| Formula | Symmetry | Case | Method | Remark | Result | measured |
|---|---|---|---|---|---|---|
| L12 ScPt3 | Pm-3m | on the lattice of TiPt3 | CHGNet 0.3.0 (machine-learned potential) | - | softest optical mode frequency at q = 0 (negative if unstable) 86.09 cm⁻¹ | - |
| tetragonal zirconium dioxide | P4<sub>2</sub>/nmc | - | DFT-r2SCAN | - | computed minimum vertical band gap 4.676 eV | ZrO2 (tetragonal, P42/nmc): smallest direct gap 5.87 eV (film, nanostructure, 5 nm layers in Al2O3 nanolaminate, Al2O3 absorption subtracted, optical transmission and reflection) |
| orthorhombic AsCoO<sub>2</sub>S | Pmm2 | under 4.5 GPa pressure | rev-vdW-DF2 | - | atomic volume 13.0 Å³ per atom | - |
| InTe | I4/mcm | +3% biaxial strain in the (001) plane | DFT-r2SCAN | - | softest optical mode frequency at q = 0 (negative if unstable) -32.81 cm⁻¹ | - |
| trigonal CdHg<sub>2</sub>SeTe<sub>2</sub> | P3m1 | shear strain of +1.8% between the [1-100] and [11-20] directions | DFT-HSE06 | doubtful: the gap is so narrow that the bands may be crossed or inverted | computed band-gap energy 0.14 eV | - |
| InSb | P63/mmc | - | DFT-PBEsol | - | volumetric mass density 7.087 g/cm^3; mean NN distance 3.030 Å; lattice parameter a 4.175 Å; unit-cell edge length c 7.343 Å; shortest In–X distance (X any atom) 3.030 Å | InSb (F-43m): density 5.775 g/cm³ (298 K) |
| rhombohedral Fe-Co-Mn compound Fe<sub>2</sub>CoMn | R3m | - | DFT-PBE | doubtful | formation energy 0.09 eV atom⁻¹ | - |
| cubic calcium osmium hydride (Ca<sub>2</sub>OsH<sub>6</sub>) | Fm-3m | ε<sub>biax</sub> = +2% in the (110) plane | DFT-PBEsol | - | total energy per atom referenced to zero strain 2.509 meV atom⁻¹; direction-averaged in-plane stress σ<sub>ip</sub> (positive for tension) 2.544 GPa | - |